Computed values

r²SCAN predicts that the Ca-Mg-Pt-Zn compound Ca2MgPt3Zn4 (P-4m2, no. 115) has an Im ε_inter at ħω = 3 eV of 7.7 and an Im ε_inter at ħω = 5 eV of 4.9.